Computed values

compound & space group & observed & method & ΔHf [eV/atom] \\
\hline
orthorhombic Sn2MgBa2 & Cmcm & - & r2SCAN & -0.74 \\
cubic ZnPt2Ti & Fm-3m & - & r2SCAN & -0.82 \\
cubic BiPd2Y & Fm-3m & - & PBEsol & -0.76 \\
orthorhombic AlAcO3 & Pnma & - & r2SCAN & -3.46 \\
monoclinic AgPtBa2 & P21/m & - & r2SCAN & -0.58 \\
tetragonal Al3AuLa & I4mm & - & PBE & -0.67 \\
rhombohedral ZnSi7AsP & R3m & - & r2SCAN & -0.08 \\
monoclinic CuAsO4 & C2/c & - & r²SCAN+rVV10 & -0.99 \\
hexagonal PbRh2Sb & P-6m2 & - & r2SCAN & -0.34 \\
cubic Mo3Ti & Pm-3n & - & r2SCAN & 0.01 \\
PbHg2Zr4N3 & P-3m1 & - & r2SCAN & -1.21 \\
cubic Hg4Pt & Im-3m & formation enthalpy = -9.1 kcal/mol & PBE & -0.13 \\